DFT results

We ran DFT-r2SCAN on In3 Mg1 Pt4 (I4/mmm, #139) and found that its Bader partial charge averaged over Mg sites is 1.64 e, its Bader partial charge averaged over Pt sites is -1.05 e and its Bader partial charge averaged over In sites is 0.86 e.